Crystal	System	Method	Remark	Potential energy with respect to the substrate at rest and the projectile at infinite separation [eV]
Si(111)-H (one H per top Si atom) with F substituted for H at 7.8 nm⁻²	one impact of a neutral 50 eV Ar atom, normal incidence, aim point 0.1 Å from the highest-lying Si, line–atom distances 0.10 Å (F, 1.6 Å above top) and 0.10 Å (Si, at top), 0 K slab, at the peak of the force on the projectile	PBEsol on r²SCAN geometries	not checked against measurements; one trajectory, not a mean	22.36
low-quartz SiO$_{2}$(0001) with 2.8 HCl per nm² in addition to 9.7 geminal silanols per nm²	one impact of a neutral 25 eV Ar atom, normal incidence, aimed 0.1 Å from the highest Si atom, on a line passing 1.83 Å from H 1.2 Å above the top and 1.46 Å from H 0.7 Å above the top, slab at 0 K, at the moment of greatest force on the projectile	r²SCAN	not checked against measurements; one trajectory, not a mean	9.04